{"formula": "regular O atom (as a self-trapping site) near the interface of amorphous HfO2 on amorphous SiO2", "case": "4.6 Å into the amorphous HfO2 from interface 2, at a site bonded to 2 Hf", "xc": "DFT-HSE06", "remark": "one site in one model; a metastable level; the glass itself may hold the carrier; the defect moves or rebonds away from this site; not converged with the cell's size; this method missed its lab check", "ε(+3/+2) − E_VBM, a-HfO2 [eV]": 0.92, "CTL (+3/+2) depth below the a-HfO2 CBM [eV]": 4.63, "ε(+3/+2) − E_VBM, a-SiO2 [eV]": 1.47, "CTL (+3/+2) depth below the a-SiO2 CBM [eV]": 6.00}
{"formula": "As_Ga near the HfO2/GaAs(110) interface", "case": "4.9 Å into the GaAs from interface 2, the lower (110) face of GaAs against HfO2, at a site bonded to 4 As", "xc": "DFT-HSE06", "remark": "one site in one model; this method missed its lab check", "ε(+1/0) − E_VBM, a-HfO2 [eV]": 3.80, "CTL (+1/0) depth below the a-HfO2 CBM [eV]": 1.76, "thermodynamic charge transition level ε(0/-2) referenced to the GaAs valence band maximum [eV]": 1.25, "thermodynamic transition level (0/-2), energy below the conduction band edge of GaAs [eV]": 0.00, "ε(0/-2) − E_VBM, a-HfO2 [eV]": 4.41, "CTL (0/-2) depth below the a-HfO2 CBM [eV]": 1.15}
{"formula": "interstitial O atom in the vicinity of the a-HfO2/a-Al2O3 interface", "case": "3.1 Å into the amorphous HfO2 from interface 1, bonded to 2 Hf + 1 O at charge +2, bonded to 3 Hf at charge -2", "xc": "HISS", "remark": "one site in one model; a metastable level in HSE06; includes a wider rearrangement of the stack; the defect moves or rebonds away from this site; not converged with the cell's size; the same calculation in HSE06 missed its lab check", "ε(+1/0) − E_VBM, a-HfO2 [eV]": 1.01, "ε(0/-1) − E_VBM, a-HfO2 [eV]": 2.46, "ε(-1/-2) − E_VBM, a-HfO2 [eV]": 1.57}